Within HSE06 on r2SCAN geometries, an O atom (bonded to 2 Ga and 1 Zn at 1.83 to 1.97 Å) (the lower in coupling of 2 such) in amorphous Ga-Zn oxide (Ga:Zn = 2:1) (defect-free, quenched sample 4) (remark: such values missed their lab check; a learned potential made the glass) is found to have a ¹⁷O quadrupole coupling C_Q (eQV_zz/h) of 4.85 MHz.

An O atom (bonded to 2 Ga and 1 Zn at 1.83 to 1.94 Å) in amorphous Ga-Zn oxide (Ga:Zn = 5:1) (defect-free, quenched sample 4) was studied in HSE06 on r2SCAN geometries (remark: such values missed their lab check; a learned potential made the glass), where its ¹⁷O quadrupole coupling C_Q (eQV_zz/h) equals 4.98 MHz.

Within r2SCAN, an O atom (bonded to 1 In and 2 Ga; 3.98 Å from the defect) at interstitial H (charge +1; as a hydroxyl; nearest metals In at 2.5 Å, Ga at 2.5 Å, Ga at 2.7 Å, Ga at 3.1 Å and Ga at 3.1 Å) in amorphous In-Ga oxide (In:Ga = 1:1) (remark: such values missed their lab check; a learned potential made the glass; includes a lasting rearrangement of the glass) is found to have a ¹⁷O quadrupole coupling C_Q (eQV_zz/h) of -5.82 MHz and a η_Q of 0.66.

Within HSE06 on r2SCAN geometries, an O atom (bonded to 1 In, 1 Ga and 1 Zn; 3.51 Å from the defect) at interstitial H (charge -1; as a hydroxyl; nearest metals Zn at 2.3 Å, Ga at 2.5 Å, In at 2.7 Å, In at 3.0 Å and Ga at 3.1 Å) in In-Ga-Zn oxide (amorphous, 2:3:1 metal atomic ratio) (remark: such values missed their lab check; a learned potential made the glass; it may ionize in a larger cell; metals trap two of the electrons, and in HSE06 such forms are almost never as stable as charge +1; includes a lasting rearrangement of the glass) is found to have a ¹⁷O quadrupole coupling C_Q (eQV_zz/h) of 4.02 MHz.

Within r2SCAN, an O atom (bonded to 4 Zn; 3.75 Å from the defect) at an O vacancy with one H 2.5 Å away (charge -1; as H on metal; the missing O was bonded to 1 Ga and 3 Zn; the metals nearest to the vacant site are Ga at 1.6 Å, Zn at 1.6 Å, Zn at 1.7 Å, Zn at 2.5 Å and Ga at 3.2 Å) in amorphous Ga-Zn oxide (Ga:Zn = 1:5) (remark: such values missed their lab check; a learned potential made the glass; metals trap two of the electrons, and in HSE06 such forms are almost never as stable as charge +1) is found to have a ¹⁷O quadrupole coupling C_Q (eQV_zz/h) of 2.78 MHz and a η_Q of 0.28.

Within HSE06 on r2SCAN geometries, an O atom (bonded to 1 In and 3 Zn; 3.94 Å from the defect) at interstitial H (charge -1; as H on metal; nearest metals Zn at 1.7 Å, Zn at 2.0 Å, In at 2.0 Å, In at 2.8 Å and Zn at 3.3 Å) in amorphous InZnO_x (In/Zn = 1/2) (remark: such values missed their lab check; a learned potential made the glass; it may ionize in a larger cell; usually not the lowest form at this charge) is found to have a ¹⁷O quadrupole coupling C_Q (eQV_zz/h) of 1.97 MHz.

An O atom (bonded to 1 Ga and 2 Zn at 1.80 to 1.94 Å) (the higher in coupling of 2 such) in amorphous GaZnO_x (Ga/Zn = 1/1) (pristine structure from quench run 7) was studied in HSE06 on r2SCAN geometries (remark: such values missed their lab check; a learned potential made the glass), where its ¹⁷O quadrupole coupling C_Q (eQV_zz/h) equals 4.70 MHz.

Within HSE06 on r2SCAN geometries, an O atom (bonded to 3 Ga; 3.20 Å from the defect) at interstitial H (charge -1; as H on metal; nearest metals Ga at 1.5 Å, Ga at 2.5 Å, Ga at 2.8 Å, Ga at 3.0 Å and Ga at 3.2 Å) in Ga2O3 (amorphous) (remark: such values missed their lab check; a learned potential made the glass; usually not the lowest form at this charge; includes a lasting rearrangement of the glass) is found to have a ¹⁷O quadrupole coupling C_Q (eQV_zz/h) of 5.36 MHz.

An O atom (neighbours Zn at 1.89 Å (which has 4 O), Zn at 1.94 Å (3 O), In at 2.05 Å (4 O), Zn at 2.33 Å (5 O); 3.89 Å from the defect) at an O vacancy with one H 2.7 Å away (charge -1; as H on metal; the missing O was bonded to 1 In and 3 Zn; the metals nearest to the vacant site are In at 1.4 Å, Zn at 2.2 Å, Zn at 2.4 Å, Zn at 3.0 Å and In at 3.2 Å) in InGaZnO4 (amorphous) was studied in LAK on r2SCAN geometries (remark: such values missed their lab check; a learned potential made the glass; metals trap two of the electrons, and in HSE06 such forms are almost never as stable as charge +1; includes a lasting rearrangement of the glass), where its ¹⁷O quadrupole coupling C_Q (eQV_zz/h) equals 3.81 MHz and its η_Q equals 0.77.

Within HSE06 on r2SCAN geometries, an O atom (bonded to 3 In; 3.59 Å from the defect) at interstitial H (charge -1; as a hydroxyl; nearest metals In at 2.4 Å, In at 2.5 Å, In at 2.5 Å, In at 2.6 Å and Ga at 3.0 Å) in amorphous InGaO_x (In/Ga = 2/1) (remark: such values missed their lab check; a learned potential made the glass; metals trap two of the electrons, and in HSE06 such forms are almost never as stable as charge +1; includes a lasting rearrangement of the glass; the sign means little, as η is near 1) is found to have a ¹⁷O quadrupole coupling C_Q (eQV_zz/h) of 2.56 MHz.

An O atom (bonded to 3 Zn; 3.07 Å from the defect) at interstitial H (charge +1; as a hydroxyl; nearest metals Zn at 2.4 Å, Zn at 2.4 Å, Zn at 2.5 Å, In at 2.7 Å and Zn at 2.7 Å) in amorphous InZnO_x (In/Zn = 1/5) was studied in HSE06 on r2SCAN geometries (remark: such values missed their lab check; a learned potential made the glass), where its ¹⁷O quadrupole coupling C_Q (eQV_zz/h) equals 2.87 MHz.

An O atom (bonded to 2 In and 2 Zn; to 1 In and 3 Zn without the defect; 2.54 Å from the defect) at interstitial H (charge -1; as a hydroxyl; nearest metals Zn at 2.3 Å, In at 2.5 Å, Zn at 2.5 Å, Zn at 2.7 Å and In at 3.0 Å) in amorphous InZnO_x (In/Zn = 1/1) was studied in LAK on r2SCAN geometries (remark: such values missed their lab check; a learned potential made the glass; it may ionize in a larger cell; metals trap two of the electrons, and in HSE06 such forms are almost never as stable as charge +1; includes a lasting rearrangement of the glass), where its ¹⁷O quadrupole coupling C_Q (eQV_zz/h) equals 2.09 MHz.